First-principles data

r2SCAN+rVV10 gives SnNa2As2 (space group No. 115) a formation energy of -0.36 eV/atom.

r2SCAN+rVV10 gives ScZnKS3 (space group No. 63) a formation energy of -1.67 eV/atom.

rev-vdW-DF2 predicts that Sc2NCl2 (space group P-3m1) has a formation energy of -2.21 eV/atom.

r2SCAN+rVV10 gives chalcopyrite NaPN2 a formation energy of -0.86 eV/atom.

r2SCAN+rVV10 predicts that SnSr2Se4 (space group No. 40) has a formation energy of -1.54 eV/atom.

r2SCAN+D4 gives As2SeS2 (space group No. 33) a formation energy of -0.16 eV/atom.

r2SCAN+rVV10 predicts that Ga2SnSiS6 (space group P1) has a formation energy of -0.73 eV/atom.

DFT-r2SCAN predicts that Ru2KP2 (space group No. 139) has a formation energy of -0.74 eV/atom.

r2SCAN+rVV10 predicts that CaPb3Br8 (space group P-43m) has a formation energy of -1.31 eV/atom.

DFT-r2SCAN gives NaCl-type erbium monosulfide a formation energy of -2.22 eV/atom.

DFT-r2SCAN gives AlZn3Mg2 (space group No. 194) a formation energy of -0.12 eV/atom.

r2SCAN+rVV10 gives rock salt tin monophosphide (space group No. 225) a formation energy of -0.04 eV/atom.

r2SCAN+rVV10 gives barium hydroxide iodide (Ba(OH)I) (space group No. 62) a formation energy of -2.10 eV/atom.

DFT-r2SCAN predicts that BeIr2LuB (space group No. 123) has a formation energy of -0.77 eV/atom.

DFT-r2SCAN predicts that Cu2CaBa2O6 (space group No. 139) has a formation energy of -1.96 eV/atom.

DFT (LDA) gives PtCaBa (space group No. 62) a formation energy of -0.70 eV/atom.